DFT-r2SCAN predicts that F-43m GaSb containing 2.7×10²⁰ cm⁻³ of Si_Sb defects (1.56% of Sb sites) (without spin-orbit coupling, r2SCAN+rVV10 cell size and shape kept as before doping, periodically spaced neutral dopants) (remark: the same calculation in HSE06 missed its lab check) has an optical bandgap increase with E_F lowered rigidly in the undoped host bands to give the same hole count of 0.307 eV, a rigid-band optical mass of the undoped host at the same hole density of 0.304 m_e and an unscreened plasma energy of the undoped host in the rigid-band approximation at the same hole concentration of 1.12 eV. r2SCAN+rVV10 predicts that Mg_6 adsorbed on TMS-functionalized α-cristobalite SiO2(101) (2.4 O-TMS and 2.4 OH groups per nm²) (lowest-lying isomer found, unreacted with the support) (remark: this method missed its lab check; may include a change of the surface itself; an atom lies within the surface; rests on an intact structure that is metastable against reacting with the surface) has an energy per atom above the bulk-metal reference of 1.20 eV, an energy released per atom on forming the adsorbed cluster from free gas-phase atoms (positive if exothermic) of 0.61 eV and a splitting energy into 3-atom + 3-atom adsorbed clusters of 1.17 eV. r2SCAN+rVV10 gives the band of the antisymmetric La-O stretch of OH bonded to three La (mixed with the bend of OH bonded to three La; one mode per cell) at the reacting site before the step O-H* + SiMe3(NMe2) → O-SiMe3* + HNMe2 on hydroxylated h-La2O3(0001) (10.0 OH nm⁻²) (simulation cell of 1.2 nm²) (remark: such values missed their lab check in r2SCAN+rVV10; one of several forms of this termination; less sure, as it couples to atoms that were held) a wave number (harmonic) of 395 cm^-1. binary-encounter-Bethe (BEB) theory on Hartree-Fock orbitals with an ωB97M-V threshold gives gaseous MnEt(CO)5 (name: pentacarbonyl(ethyl)manganese) (remark: not checked against measurements; its ionization threshold is unsure) a ⟨σ_ion v⟩ for Maxwellian electrons at kT_e = 2 eV of 5e-16 m³/s, a ⟨σ_ion v⟩ for Maxwellian electrons at kT_e = 3 eV of 3.4e-15 m³/s, a ⟨σ_ion v⟩ for Maxwellian electrons at kT_e = 5 eV of 2.1e-14 m³/s and a ⟨σ_ion v⟩ for Maxwellian electrons at kT_e = 10 eV of 1.2e-13 m³/s. DFT-r2SCAN gives a Zn atom (bonded to 3 O; to 4 O without the defect; 2.26 Å from the defect) at an O vacancy (charge +2; the missing O was bonded to 4 Zn; nearest metals Zn at 2.3 Å, Zn at 2.4 Å, Zn at 2.4 Å, Zn at 3.3 Å and Zn at 3.4 Å) in InGaZnO4 with an amorphous structure (remark: such values missed their lab check; a learned potential made the glass) a C_Q(⁶⁷Zn) of 46.7 MHz and a quadrupolar asymmetry of 0.46. HISS + transition-state theory with r2SCAN prefactors gives V_O in amorphous In-Zn-O (In:Zn = 1:5 at. ratio) (S4 (150-atom structural model)) (remark: a learned potential made the glass; not checked against measurements) a defect diffusivity at 100 °C in charge state +2, as log10(D in cm²/s) of -17.5. HSE06 ΔSCF on r2SCAN geometries predicts that the O atom (of those within 4 Å) whose 1s level changes most at an O vacancy holding one H (charge +1) in amorphous mixed oxide of indium, gallium and zinc in the atomic proportions 2:1:3 (remark: not checked against measurements; a learned potential made the glass; without the cell's charged background, about 0.2 eV higher per unit of positive charge; some sites include a lasting rearrangement of the glass) has an O 1s BE shift vs. the defect-free film's O mean (average of 21 sites) of 0.11 eV, a XPS binding-energy shift of O 1s from the oxygen average in the defect-free film (lowest value among 21 sites) of -0.80 eV and an E_b(O 1s, highest of 21 sites) − E_b(O 1s, defect-free film mean) of 0.77 eV. a mean-field microkinetic model on optB88-vdW//rev-vdW-DF2 (worse than guessing on published processes) gives thermal ALD of CuAl2 on Al-terminated θ-CuAl2(001) from Cu(P(CH3)3)Cp, then Al(CH3)3 (doses: 10 Pa for 2 s then 100 Pa for 10 s, with 5 s purges) (remark: this model missed its lab check; the precursor already loosens a ligand as it lands; the model has no sink for the precursor's carbon, so any that stays limits growth; saturation is unsure, as dense layers rebuild the surface; growth, off the film's composition, with solid C favoured; the amount may depend on the film's assumed reach; the co-reactant alone keeps depositing its own metal; the cycles swing, perhaps falsely, and their mean is taken) a net areal density of Al atoms added per cycle at 400 °C of 6.4 atoms/nm² and a net areal density of Cu atoms added per cycle at 400 °C of 6.4 atoms/nm². r2SCAN+rVV10 gives a single Cu adatom on Ag(111) under 3% of biaxial compression (remark: not checked against measurements) a ΔE_hop, easy direction of 0.062 eV. ωB97M-V with measured sublimation enthalpies and rev-vdW-DF2's formation energy of the solid predicts that Ti(N(CH3)2)4 + 6 SiH2I2 → TiSi2 + 4 SiHI3 + 4 CH3NCH2 + 6 H2, with TiSi2 as the solid and all other species gaseous (remark: this method missed its lab check) has a reaction enthalpy at 298 K of 3.40 eV. PBE0-D3(BJ)/SMD//B3LYP-D4 gives the cleavage of the Ge–Ge bond in Ge(GeH3)(OH)2-GeH3 (Ge cluster model) by HF in aqueous solution (cluster-continuum, 1 added explicit waters, etchant at 1 M, direct pathway without adduct intermediate) (remark: this method missed its lab check; ωB97M-V's barriers for Ge and SiGe are far above those from measured etch rates) an activation free energy at 25 °C (largest rise from the reactants or any earlier minimum) of 177.3 kJ mol⁻¹ and a log10 k (Eyring, per bond, k in s⁻¹, 25 °C, 1 M etchant) of -18.3. PBEsol ΔSCF on HSE06 geometries gives an Al atom (bonded to 4 O at 1.80 to 2.18 Å and 1 S at 2.33 Å; bonded to the added S; 1.5 Å into the amorphous Al2O3 from the interface) at an O vacancy with added S (charge 0; 0.4 Å into the amorphous Al2O3 from the interface) in a stack of amorphous Al2O3 on amorphous In3GaZn2O8 (remark: atoms' shifts narrowly missed their lab check; one small model of the interface; includes a wider rearrangement of the stack; the frozen core made Al's shifts 12% off in test molecules) an Al 2p CLS vs. the same atom with the defect absent of -0.10 eV, an initial-state component of the Al 2p CLS vs. the same atom in the defect-free cell of 0.18 eV and an Al 2p ΔBE, final-state part (with defect minus without, same atom) of -0.28 eV.